Calculated properties

Q: What does DFT-r2SCAN give for Sn₂STe (space group R3̄m, no. 166)?
A: The density is 5.853 g/cm³, the mean distance to the nearest neighbour is 3.018 Å, the lattice constant a is 4.314 Å, the lattice constant c is 41.94 Å and the mean distance from the Sn site to its 6 nearest neighbours is 3.046 Å.

Task: estimate the DFT-r2SCAN result for Ag₃Rh (space group P6₃/mmc, no. 194).
Answer: density 10.82 g/cm³, mean distance to the nearest neighbour 2.826 Å, lattice constant a 5.702 Å, lattice constant c 4.649 Å and mean distance from the Ag site to its 12 nearest neighbours 2.851 Å

Task: estimate the DFT-r2SCAN result for HgRh2NiC (space group P4/mmm).
Answer: density 12.23 g/cm³, mean distance to the nearest neighbour 2.157 Å, lattice constant a 4.087 Å, lattice constant c 3.879 Å and mean distance from the Hg site to its 12 nearest neighbours 2.842 Å

Task: estimate the DFT-r2SCAN result for AgAlIn₂ (space group Amm2, no. 38).
Answer: density 6.907 g/cm³, mean distance to the nearest neighbour 2.716 Å, lattice constant a 4.295 Å, lattice constant b 4.126 Å, lattice constant c 9.889 Å and mean distance from the Al site to its 9 nearest neighbours 2.911 Å

Task: estimate the DFT-r2SCAN result for Ga₆Sb₅N (space group P31m, no. 157).
Answer: density 5.769 g/cm³, mean distance to the nearest neighbour 2.354 Å, lattice constant a 7.151 Å, lattice constant c 6.768 Å, mean distance from N to its 4 nearest neighbours 2.015 Å and mean distance from Sb to its 4 nearest neighbours 2.662 Å

Q: What does DFT-r2SCAN give for CsKPb2O3 (space group C2)?
A: The density is 6.083 g/cm³, the mean distance to the nearest neighbour is 2.402 Å, the lattice constant a is 12.49 Å, the lattice constant b is 8.831 Å, the lattice constant c is 8.827 Å and the β of the conventional cell is 134.6 °.

Task: estimate the DFT-r2SCAN result for La₂Ag₂SiZn (space group P3m1, no. 156).
Answer: density 6.735 g/cm³, mean distance to the nearest neighbour 2.811 Å, lattice constant a 4.501 Å, lattice constant c 8.248 Å and mean distance from the Zn site to its 3 nearest neighbours 2.600 Å

Task: estimate the DFT-r2SCAN result for Au₂GeSe₃ (space group Imm2, no. 44).
Answer: density 7.689 g/cm³, mean distance to the nearest neighbour 2.459 Å, lattice constant a 4.259 Å, lattice constant b 12.12 Å, lattice constant c 5.885 Å and mean distance from the Au site to its 4 nearest neighbours 2.600 Å

Task: estimate the DFT-r2SCAN result for AuPd (space group I41/amd).
Answer: density 15.56 g/cm³, mean distance to the nearest neighbour 2.831 Å, lattice constant a 4.003 Å, lattice constant c 8.079 Å and mean distance from the Pd site to its 12 nearest neighbours 2.839 Å

Q: What does rVV10 give for SnPbSeTe (space group Pmc21)?
A: The density is 6.842 g/cm³, the mean distance to the nearest neighbour is 2.902 Å, the lattice constant a is 4.522 Å, the lattice constant b is 4.568 Å, the lattice constant c is 12.51 Å and the mean distance from the Pb site to its 3 nearest neighbours is 3.065 Å.

Q: What does r²SCAN+D3(BJ) give for ZrTiSe₂S₄ (space group Pm, no. 6)?
A: The density is 4.282 g/cm³, the mean distance to the nearest neighbour is 2.352 Å, the lattice constant a is 5.147 Å, the lattice constant b is 3.570 Å, the lattice constant c is 9.043 Å and the β of the conventional cell is 97.02 °.

Q: What does DFT-r2SCAN give for W2AlSi3 (space group P4mm)?
A: The density is 9.593 g/cm³, the mean distance to the nearest neighbour is 2.608 Å, the lattice constant a is 3.212 Å, the lattice constant c is 8.038 Å and the mean distance from the Al site to its 10 nearest neighbours is 2.673 Å.